DFT results

Calculations on ThCr2Si2-type BaRu2As2 with DFT-PBE yield a density of states within about 0.4 eV of the Fermi level of 0.412 states/eV per atom.